{"compound": "Sb2Se2Te", "space_group": "R3m", "system": "Si substituting for Te, 25% Si", "method": "HSE06+D3(BJ)", "remark": "doubtful: the run may have ended in a false, metastable or unconverged electronic or spin state", "computed energy of the lowest unoccupied state relative to the highest occupied state [eV]": 0.000}
{"compound": "tetragonal zircon BiVO4", "space_group": "I41/amd", "system": "Ni substituting for Bi, 1 in 8", "method": "HSE06", "computed energy of the lowest unoccupied state relative to the highest occupied state [eV]": 1.508, "total magnetic moment per cell [μB]": 3, "maximum site-projected spin moment [μB]": 2.086}
{"compound": "K2MnHgCl6", "space_group": "P-1", "method": "PBEsol", "remark": "not the ground state", "computed energy of the lowest unoccupied state relative to the highest occupied state [eV]": 0.255}
{"compound": "IrAl3", "space_group": "P42/mnm", "method": "r2SCAN", "computed energy of the lowest unoccupied state relative to the highest occupied state [eV]": 0.000}
{"compound": "CsAg3Br6", "space_group": "P1", "method": "HSE06", "remark": "doubtful: the k-points may have missed a band edge, or a crossing of bands", "computed energy of the lowest unoccupied state relative to the highest occupied state [eV]": 0.231}
{"compound": "In3Ga4PAs6", "space_group": "Cm", "method": "MS1", "computed energy of the lowest unoccupied state relative to the highest occupied state [eV]": 0.089}
{"compound": "Fe2Ge3", "space_group": "P-4c2", "method": "LDA", "computed energy of the lowest unoccupied state relative to the highest occupied state [eV]": 0.137}
{"compound": "In5GaP4Sb2", "space_group": "P3m1", "system": "neutral Vac(In) (site 5 of 5), 36-atom cell", "method": "r2SCAN", "computed energy of the lowest unoccupied state relative to the highest occupied state [eV]": 0.000}
{"compound": "YRhZn4", "space_group": "F-43m", "system": "Sc(Y), 1 in 4", "method": "DD-RSH-CAM", "computed energy of the lowest unoccupied state relative to the highest occupied state [eV]": 0.129}
{"compound": "Na2LiTlCl6", "space_group": "R3", "system": "neutral Vac(Na) (site 1 of 2), 40-atom cell", "method": "LDA", "remark": "doubtful: the cell's symmetry or starting geometry may have kept it from a lower structure", "computed energy of the lowest unoccupied state relative to the highest occupied state [eV]": 0.000}
{"compound": "ReSTe", "space_group": "I-4m2", "system": "Ru substituting for Re, 1 in 8", "method": "r2SCAN", "computed energy of the lowest unoccupied state relative to the highest occupied state [eV]": 0.000}
{"compound": "Hg2Zn2SeTe3", "space_group": "Pm", "system": "I(Se) (site 1 of 2), 1 in 4", "method": "HSE06", "computed energy of the lowest unoccupied state relative to the highest occupied state [eV]": 0.000}
{"compound": "Cu2ZnSnS4", "space_group": "I-42m", "method": "MS0", "computed energy of the lowest unoccupied state relative to the highest occupied state [eV]": 0.292}
{"compound": "PtPdS4", "space_group": "P21/c", "system": "neutral S vacancy (next to 2 Pd and 1 S), 24-atom cell", "method": "LDA", "computed energy of the lowest unoccupied state relative to the highest occupied state [eV]": 0.027}
{"compound": "Sr2FeNbO6", "space_group": "P21/c", "system": "neutral Vac(Nb), 40-atom cell", "method": "PBEsol", "remark": "not the ground state; doubtful: the moment doesn't fit the electron count, so bands are partly filled on this k-mesh", "computed energy of the lowest unoccupied state relative to the highest occupied state [eV]": 0.000}
{"compound": "RuAl2", "space_group": "I4/mmm", "system": "Ag substituting for Al, 1 in 18", "method": "SCAN", "computed energy of the lowest unoccupied state relative to the highest occupied state [eV]": 0.000}